{"formula": "Ti substituting for Ir at the Σ5 (310)[001] symmetric tilt grain boundary in CsCl-type IrAl", "case": "substituting for Ir 2.1 Å from the boundary plane, one solute atom per 0.85 nm²", "xc": "r²SCAN", "remark": "not checked against measurements", "solute segregation energy, referenced to a substitutional site in bulk IrAl (negative values favour segregation) [eV]": -0.24}